trigonal Nb<sub>2</sub>W<sub>2</sub>RuC<sub>5</sub> [P3m1, No. 156] by DFT (r2SCAN) -> density 11.06 g cm⁻³, mean nearest-neighbour (NN) spacing 2.173 Å, cell length a 2.954 Å, lattice parameter c 14.20 Å, mean bond length between the Ru site and its 6 nearest neighbours 2.178 Å
trigonal Cd<sub>5</sub>HgZn<sub>2</sub>S<sub>8</sub> [P3m1, No. 156] by DFT (r2SCAN) -> density 4.976 g cm⁻³, mean nearest-neighbour (NN) spacing 2.472 Å, cell length a 4.065 Å, lattice parameter c 26.82 Å, mean bond length between the S site and its 4 nearest neighbours 2.500 Å